Calculated properties

## AlGaSeS, sheet
DFT (PBE) results
remark: doubtful: the cell and its end members may not have kept one structure
mixing energy relative to isostructural Al2SeS and Ga2SeS sheets: -25.78 meV/atom